Calculated properties

rev-vdW-DF2//r²SCAN+rVV10 run on Si(100)-(2×1), with one H on each dimer atom, etch step (*Si)2(*SiH)SiI + HI(g) → (*Si)(*SiH)SiI2 + *SiH (HI breaking the Si-Si back bond), 1.18 nm² cell (remark: r2SCAN+rVV10 missed its lab check on barriers; a lower path may exist) finished: forward barrier from the adsorbed state = 1.41 eV, energy of the transition state with respect to the infinitely separated reactants = 1.20 eV, reverse barrier = 0.36 eV, overall energy barrier (largest rise from any state to a later one) = 1.41 eV
LAK on r²SCAN geometries run on amorphous In-Ga-Zn oxide (In:Ga:Zn = 2:1:1), O atom (bonded to 2 In, 1 Ga and 1 Zn; 2.87 Å from the defect) at an O vacancy holding one H (charge -1; as H on metal; the missing O was bonded to 3 In and 1 Zn; nearest metals In at 1.8 Å, In at 2.1 Å, Zn at 2.2 Å, In at 2.3 Å and Ga at 3.2 Å) (remark: such values missed their lab check; a learned potential made the glass; it may ionize in a larger cell; metals trap two of the electrons, and in HSE06 such forms are almost never as stable as charge +1) finished: C_Q(¹⁷O) = -3.36 MHz
LAK on r²SCAN geometries run on a-GaZnO (Ga:Zn = 1:2), O atom (bonded to 1 Ga and 2 Zn; 2.90 Å from the defect) at an O vacancy (charge 0; the missing O was bonded to 1 Ga and 2 Zn; nearest metals Zn at 1.3 Å, Ga at 1.6 Å, Zn at 1.7 Å, Zn at 3.4 Å and Ga at 3.5 Å) (remark: such values missed their lab check; a learned potential made the glass) finished: C_Q(¹⁷O) = -3.18 MHz
rev-vdW-DF2 run on hydroxylated (1̄11) face of monoclinic-phase HfO₂ with singly coordinated OH at 2.3 nm⁻² and bridging OH at 2.3 nm⁻², band of the O-H stretch of hydrogen-bonded OH bonded to two Hf (2 modes per cell) at the reacting site before the step O-H* + ZrCl4 → O-ZrCl3* + HCl, computational cell 1.3 nm² in area (remark: such values missed their lab check in r2SCAN+rVV10) finished: intensity-weighted centroid of the harmonic frequencies = 2947 cm^-1
r²SCAN+rVV10 on rescaled rev-vdW-DF2 geometries run on subsurface interstitial Si under the Al/Ru-terminated RuAl(110) surface, 1.3 Si atoms/nm², most stable site 2.15 to 4.3 Å deep (remark: the same calculation in rev-vdW-DF2 missed its lab check on pure metals; the slab may have a lower magnetic state; metastable, as a structure with a displaced host atom lies over 1 eV lower) finished: absorption energy (Si taken from solid Si, negative if exothermic) = 3.83 eV, energy relative to adsorbed Si = 4.99 eV
ωB97X-D3(BJ) run on the gas-phase ligand exchange AlF3 + BBr3 → AlBrF2 + BBr2F finished: S(TS) − ΣS(isolated starting reactants) at 298 K and 1 bar for step 2 of 2 on the singlet path = -161.1 J/(mol K), ZPE correction to the TS enthalpy relative to the isolated reactants (singlet surface, step 2 of 2) = 2.3 kJ/mol
r²SCAN+rVV10 run on ZrO₂ in the tetragonal P42/nmc structure with Al replacing 12.5% of the cations, charge-balanced by vacancies on 3.12% of the O sites, on a (111) polar-phase template at 0% epitaxial strain, in its own energetically favored orientation, one Zr₂₈Al₄O₆₂ quasirandom configuration (remark: not checked against measurements; the tetragonal cell is distorted, and is tetragonal only on average) finished: shortest lattice parameter of the pseudocubic cell = 5.046 Å, intermediate pseudocubic lattice constant = 5.084 Å, longest pseudocubic lattice parameter = 5.194 Å
HSE06 hybrid DFT run on monoclinic ZrO₂, Zr-site Os (Os_Zr), charge -3, spin 1/2, about C1 symmetry, nucleus: Os with 4 O at 1.97 to 2.09 Å and 1 Zr at 2.64 Å, part of the defect and with the most spin (remark: transition-metal guests' couplings missed their lab check; this charge is never the stable one; much of the isotropic part may be the PAW potential's error; the PAW potential made test molecules' isotropic parts too large; the orbital term is left out, and may be large; the isotropic part lacks core polarization; in a test radical the isotropic part was over 25% off the all-electron value) finished: isotropic hyperfine parameter a of ¹⁸⁹Os = -288 MHz